KTlTeSe₄ (space group No. 8), neutral Te vacancy (V_Te), 28-atom cell | r2SCAN | mean radial shift ⟨Δr⟩ of the defect's first neighbours (negative if inward): 0.183 angstrom | largest displacement of a host atom: 1.921 angstrom
ScGeSe (space group No. 129), (100) surface plane, 5.5 Å film | r2SCAN | γ_surf: 1.2 J m-2
HfPt₂Si₂ (hafnium platinum silicide) (space group No. 139), neutral Hf vacancy (V_Hf), 25-atom cell, from the pure elements | MS1 (remark: doubtful: it includes the strain energy of another functional's geometry) | formation energy: 1.8 eV
V-Ga compound V₅Ga₃ (space group No. 119), (100) surface plane, 5.5 Å film | PBEsol | computed band gap E_g: 0.0 eV
CrB-type NbB (space group No. 63), (100) surface plane, 8.2 Å film | optB88-vdW (remark: doubtful: it includes the strain energy of another functional's geometry) | γ_surf: 3.9 J m-2
Ti₆GeSi₂ (space group No. 189), (101̄0) surface plane, 11.9 Å film | PBEsol | γ_surf: 2.6 J m-2
Ga₂Al₆N₇P (space group No. 156) | PBEsol | ΔE_f: -1.1 eV atom⁻¹
Mg11YCu (space group C2/m) | r²SCAN+SOC (remark: doubtful) | density of electronic states g(E) within roughly 0.4 eV on either side of the Fermi level: 0.458 states/eV per atom
HfNbTi3C5 (space group I4mm), (110) surface, 6.6 Å film | HSE12s | computed band gap E_g: 0.0 eV
Sn₃GeSi₂ (space group No. 8) | PBEsol (remark: without LO-TO splitting) | top zone-centre optical mode: 369 cm⁻¹
Hf4SbAs2P (space group P-6m2), (11-20) surface, 3.8 Å film | r2SCAN | nearest-neighbor distance averaged over all atoms: 2.619 angstrom | film thickness (nucleus to nucleus): 3.367 angstrom | minimum interatomic distance: 2.528 angstrom
LaSc2AlO6 (space group R3) | PBEsol | isotropic shear modulus μ (Hill approximation): 88.66 GPa | polycrystalline Young's modulus (Hill): 227.7 GPa | elastic constant C11: 329.5 GPa | elastic constant C12: 130.5 GPa | elastic constant C13: 104.7 GPa | elastic constant C33: 258.2 GPa
LaRhAsO (space group No. 129), (100) surface plane, 8.2 Å film | HSE06 (remark: doubtful) | electron affinity χ: 3.5 eV
Hf-Ru-Ni compound Hf₅Ru₄Ni (space group No. 123), (101) surface plane, 12.5 Å film | PBEsol | computed band gap E_g: 0.0 eV
Mg₂Cd₃SSe₄ (space group No. 44) | r2SCAN | a: 4.250 angstrom | cell length b: 21.21 angstrom | cell length c: 6.008 angstrom
YIrSi (yttrium iridium silicide) (space group No. 62), Hf on the Y site (Hf_Y), 25% Hf | vdW-DF3-opt1 | density of electronic states g(E) within roughly 0.4 eV on either side of the Fermi level: 0.442 states/eV per atom